Simulation summary

tetragonal Pt9MnSc2 (space group I4/mmm), I4/mmm order with 67% unlike pairs by PBEsol (remark: not the ground state) → net magnetic moment 0.3 μB per atom